{"compound": "aqueous oxidation of the Si-Si bond of SiH2(OH)-SiH2BH3⁻ (a cluster model of boron-doped silicon) by H2O2", "system": "1 M etchant, +3 explicit H2O, multi-step oxidation", "method": "LC-ωPBE-D3(BJ)/SMD//B3LYP-D4", "remark": "this method missed its lab check; the change with temperature is unreliable", "log₁₀(k_TST/s⁻¹) per bond (80 °C, [etchant] = 1 M)": -10.3}
{"compound": "In-O bond breaking by acid hydrolysis (H3O⁺, aqueous) in the In(OH)F(H2O)-OIn(OH)2(H2O) cluster model of In2O3", "system": "3 additional explicit water molecules, 1 M etchant, hydrolysis", "method": "PBE0-D3(BJ)/SMD//B3LYP-D4", "remark": "this method missed its lab check; the change with temperature is unreliable; the metal has fewer neighbors than in many solids, so may react far more easily than its film; the metal may hold too few waters; ωB97M-V's barriers on metals are below measured ones; forms with a further bridge, which can be much lower, were left out", "log₁₀(k_TST/s⁻¹) per bond (80 °C, [etchant] = 1 M)": 5.5, "log₁₀(k_TST/s⁻¹) per bond (160 °C, [etchant] = 1 M)": 6.6}
{"compound": "NH3-promoted aqueous-phase hydrolysis of the Si-Ge linkage in the SiH2(GeH3)-GeH3 cluster representing SiGe", "system": "direct mechanism with no adduct intermediate, 3 additional explicit waters, etchant concentration 1 mol/L", "method": "LC-ωPBE-D3(BJ)/SMD//B3LYP-D4", "remark": "this method missed its lab check; the change with temperature is unreliable; ωB97M-V's barriers for Ge and SiGe are far above those from measured etch rates", "log₁₀(k_TST/s⁻¹) per bond (80 °C, [etchant] = 1 M)": -0.4}
{"compound": "the aqueous cleavage of the Ge-H bond of GeH(SiH3)2-H (a cluster model of SiGe) by F⁻", "system": "3 further explicit waters, etchant at 1 mol/L, direct path with no adduct", "method": "PBE0-D3(BJ)/SMD//B3LYP-D4", "remark": "this method missed its lab check; the change with temperature is unreliable; ωB97M-V's barriers for Ge and SiGe are far above those from measured etch rates", "log₁₀(k_TST/s⁻¹) per bond (80 °C, [etchant] = 1 M)": -16.0}
{"compound": "HBr attack on an In(OH)2(H2O)-PH2 cluster representing InP with In–P bond rupture in aqueous medium", "system": "reactants plus 3 explicit H2O, preformed etchant complex conc. 1 M, incoming group attaches to the metal first", "method": "LC-ωPBE-D3(BJ)/SMD//B3LYP-D4", "remark": "this method missed its lab check; the change with temperature is unreliable; a lower path may exist; the metal has fewer neighbors than in many solids, so may react far more easily than its film; the metal may hold too few waters; ωB97M-V's barriers on metals are below measured ones", "log10 of the Eyring rate constant per bond (s⁻¹) at 80 °C and 1 M preassociated etchant": -5.1}
{"compound": "cleavage of the Si-N bond in Si(OH)3-NH2 (Si3N4 cluster model) by aqueous F⁻ in the presence of NH4⁺", "system": "3 more waters included explicitly, 1 mol dm⁻³ etchant with its components already associated, proceeds associatively", "method": "DLPNO-CCSD(T)/CBS//B3LYP-D4 plus ωB97M-V/SMD solvation", "remark": "this method missed its lab check; the change with temperature is unreliable; ωB97M-V's Si-N barriers are far below those from measured etch rates", "log10 of the Eyring rate constant per bond (s⁻¹) at 80 °C and 1 M preassociated etchant": 4.4}
{"compound": "aqueous oxidation of the Si-H bond of Si(OSiH3)3-H (a cluster model of silicon's native oxide) by HO2⁻", "system": "1 M etchant, +3 explicit H2O, multi-step oxidation", "method": "r²SCAN-D4/SMD//B3LYP-D4", "remark": "this method missed its lab check; the change with temperature is unreliable", "log₁₀(k_TST/s⁻¹) per bond (80 °C, [etchant] = 1 M)": 6.9}
{"compound": "the aqueous cleavage of the Si-C bond of Si(OH)2F-CH2SiH3 (a cluster model of SiC or SiCO) by HF2⁻", "system": "3 further explicit waters, etchant at 1 mol/L, associative path", "method": "DLPNO-CCSD(T)/CBS//B3LYP-D4 plus ωB97M-V/SMD solvation", "remark": "this method missed its lab check; the change with temperature is unreliable", "log₁₀(k_TST/s⁻¹) per bond (80 °C, [etchant] = 1 M)": -9.6}
{"compound": "aqueous cleavage of the Ge-Ge bond of GeH3-GeH3 (a cluster model of germanium) by OH⁻", "system": "direct mechanism with no adduct intermediate, 3 additional explicit waters, etchant concentration 1 mol/L", "method": "ωB97M-V/C-PCM//B3LYP-D4", "remark": "this method missed its lab check; the change with temperature is unreliable; ωB97M-V's barriers for Ge and SiGe are far above those from measured etch rates", "log₁₀(k_TST/s⁻¹) per bond (80 °C, [etchant] = 1 M)": -2.2}
{"compound": "the aqueous cleavage of the Ga-N bond of Ga(OH)2(H2O)-NHGa(OH)2(H2O) (a cluster model of GaN) by H2O2 (keeping its O-O bond)", "system": "3 further explicit waters, etchant at 1 mol/L, a path on which the metal first binds the new group", "method": "LC-ωPBE-D3(BJ)/SMD//B3LYP-D4", "remark": "this method missed its lab check; the change with temperature is unreliable; the metal has fewer neighbors than in many solids, so may react far more easily than its film; the metal may hold too few waters; ωB97M-V's barriers on metals are below measured ones; forms with a further bridge, which can be much lower, were left out", "log₁₀(k_TST/s⁻¹) per bond (80 °C, [etchant] = 1 M)": 0.3}
{"compound": "the aqueous cleavage of the Y-O bond of Y(OH)F(H2O)-OY(OH)2(H2O) (a cluster model of Y2O3) by acid hydrolysis with H3O⁺", "system": "3 further explicit waters, etchant at 1 mol/L, hydrolysis", "method": "PBE0-D3(BJ)/SMD//B3LYP-D4", "remark": "this method missed its lab check; the change with temperature is unreliable; the metal has fewer neighbors than in many solids, so may react far more easily than its film; the metal may hold too few waters; ωB97M-V's barriers on metals are below measured ones; forms with a further bridge, which can be much lower, were left out", "log₁₀(k_TST/s⁻¹) per bond (80 °C, [etchant] = 1 M)": 6.0, "log₁₀(k_TST/s⁻¹) per bond (160 °C, [etchant] = 1 M)": 7.1}
{"compound": "aqueous-phase acidic Si–Br hydrolysis with H3O⁺ in a Si(SiH3)3–Br cluster representing silicon after halogen etching", "system": "plus 3 explicit H2O, etchant conc. 1 M, proceeding associatively", "method": "LC-ωPBE-D3(BJ)/SMD//B3LYP-D4", "remark": "this method missed its lab check; the change with temperature is unreliable; rough, as its top isn't a saddle; probably too high, as the hydronium must stay beside the bond", "log₁₀(k_TST/s⁻¹) per bond (80 °C, [etchant] = 1 M)": -2.5, "log₁₀(k_TST/s⁻¹) per bond (160 °C, [etchant] = 1 M)": -1.5}
{"compound": "H2O2-induced Ge–Ge bond oxidation in a Ge(OH)3-GeH3 cluster modeling elemental Ge under aqueous conditions", "system": "1 M etchant, +3 explicit H2O, multi-step oxidation", "method": "LC-ωPBE-D3(BJ)/SMD//B3LYP-D4", "remark": "this method missed its lab check; the change with temperature is unreliable; ωB97M-V's barriers for Ge and SiGe are far above those from measured etch rates", "log₁₀(k_TST/s⁻¹) per bond (80 °C, [etchant] = 1 M)": -10.7}
{"compound": "reaction of H2O2 with Zr(OH)2F–OZr(OH)3 (model compound for ZrO2) in water that cleaves the Zr–O linkage but not the reagent's O–O bond", "system": "3 added explicit waters, c(etchant) = 1 mol/L, via initial addition of the new group to the metal", "method": "PBE0-D3(BJ)/SMD//B3LYP-D4", "remark": "this method missed its lab check; the change with temperature is unreliable; a lower path may exist; the metal has fewer neighbors than in many solids, so may react far more easily than its film; the metal may hold too few waters; ωB97M-V's barriers on metals are below measured ones; forms with a further bridge, which can be much lower, were left out", "log₁₀(k_TST/s⁻¹) per bond (80 °C, [etchant] = 1 M)": 0.6}
{"compound": "hydrolysis of the Si-H bond of SiH(GeH3)F-H (SiGe cluster model) in water", "system": "model with 3 extra explicit waters, reacting associatively in pure water", "method": "r²SCAN-D4/SMD//B3LYP-D4", "remark": "this method missed its lab check; the change with temperature is unreliable", "decadic logarithm of the Eyring–Polanyi rate per bond in s⁻¹ at 80 °C in neat water": 3.6, "decadic logarithm of the Eyring–Polanyi rate per bond in s⁻¹ at 160 °C in neat water": 3.6}
{"compound": "the aqueous cleavage of the Si-Si bond of Si(SiH3)2(OH)-SiH3 (a cluster model of silicon) by HF", "system": "2 further explicit waters, etchant at 1 mol/L, associative path", "method": "LC-ωPBE-D3(BJ)/SMD//B3LYP-D4", "remark": "this method missed its lab check; the change with temperature is unreliable", "log₁₀(k_TST/s⁻¹) per bond (80 °C, [etchant] = 1 M)": -7.1}